Simulation summary

Q: What does r2SCAN+rVV10 give for a surface Si atom (bonded to 3 Si, and to F of the adsorbate; 2.8 Å below the adsorbate-free surface's top heavy atom; one of 2 alike) beside reacted ClF3 (split into Cl (on Si) and 3 × F (on Si)) on Si(100)-(2×1), with one OH and one H on each dimer, and every OH on the same side of the row (coverage 0.85 per nm²) (remark: other products may be lower)?
A: The length of the shortest silicon–silicon bond is 2.33 Å, the Si-Si bond length (max) is 2.39 Å and the r(Si_surf–F_ads) is 1.62 Å.